Computed values

formula; space group; system; method; remark; result
Sc5Bi3S; P63/mcm; -; r2SCAN; -; "lattice constant a 8.629 Å; lattice constant c 6.280 Å"
TiS3; Cmcm; sheet, 1 layer; HSE06+D3; -; electron affinity 4.66 eV
Hg3SSeTe; Imm2, No. 44; neutral mercury-site vacancy (next to 2 Se and 2 Te), supercell size: 30 atoms; HSE06; -; "calculated widest gap near the Fermi level 0.531 eV; calculated gap between filled and empty levels 0.531 eV"
BaBiLiSSe2; Cmcm, No. 63; -; PET-OMAD-S+D3(BJ) (machine-learned potential); -; volume 24.3 Å³ per atom
In3Ga6As8Te; Cm, No. 8; intermediate pair; HSE06; doubtful: it includes the strain energy of another functional's geometry; interaction energy of the pair (negative for attraction) 0.122 eV
CoPd; P3m1, No. 156; iridium atom occupying a cobalt lattice site (site 3 of 3), doped with 8.33% iridium; r2SCAN; -; "lattice constant a 2.674 Å; lattice constant c 12.87 Å; mean distance from the doped site to its 12 nearest neighbours 2.630 Å; change in volume per atom 1.208 %"
Ag2In(001) surface; Cmcm, No. 63; film 9.6 angstroms in thickness; PBEsol; -; work function 4.42 eV
Au4InP10; R3m; neutral N interstitial, 30-atom cell; r2SCAN; -; density of states within about 0.4 eV of the Fermi level 0.220 states/eV per atom
Sc5GeSeS4; C2/m, No. 12; -; HSE12s; -; calculated band gap 0.00 eV
MgGeNb2O8; Cm; Sn substituting for Nb (site 2 of 2), 1 in 8; PBEsol; doubtful: two programs disagree under PBEsol; largest spin moment on one atom 0.624 μB
Hf4AuZnN2; P-6m2, No. 187; -; PBEsol; without LO-TO splitting; top optical phonon 538 cm⁻¹
ScHfZn2; -; (110) slab, ca. 9 Å thick, outermost hafnium exchanged for yttrium; r2SCAN; -; density of states within about 0.2 eV of the Fermi level 0.968 states/eV per atom
A15 Mo3Si; Pm-3n, No. 223; cobalt atom occupying a molybdenum lattice site, 1/24 substitution; PET-OMat-S (machine-learned potential); -; substitution energy 0.99 eV
YNi2Sb2; P4/nmm, No. 129; -; PBEsol; -; density of states within about 0.2 eV of the Fermi level 0.414 states/eV per atom
Cr2Ir3Rh9Pd2; Fmm2, No. 42; -; PET-OMat-S (machine-learned potential); -; "transverse speed of sound in a polycrystal 3.173 km/s; elastic Debye temperature 435.9 K"
PdCu2Sn2(11-20) surface; P-6m2, No. 187; film 8.8 angstroms in thickness; PBEsol; -; surface energy 0.83 J/m²